DFT results

tetragonal IrPt$_{12}$Ga$_{3}$ [P4/mmm, no. 123] by DFT-PBEsol -> electronic DOS in a window of about ±0.4 eV centered on the Fermi energy 0.850 states/eV per atom, spin polarisation of the electronic states near the Fermi level -0.80 %, highest spin magnetic moment among all atomic sites 0.352 μ_B
triclinic Sr$_{2}$IrBiO$_{6}$ [P$\bar{1}$, no. 2] by DFT (LDA) (remark: not the ground state) -> electronic DOS in a window of about ±0.2 eV centered on the Fermi energy 0.637 states/eV per atom, spin polarisation of the electronic states near the Fermi level -11.50 %, highest spin magnetic moment among all atomic sites 0.359 μ_B
trigonal Au$_{3}$Ag$_{4}$Cu$_{2}$In$_{3}$ [P3m1, no. 156] by DFT-PBEsol -> calculated energy gap 0.00 eV
CoAgRu6 [P2/m], on the lattice of CoAgCu6 by DFT-HSE06 -> net magnetization 0.25 μ_B/atom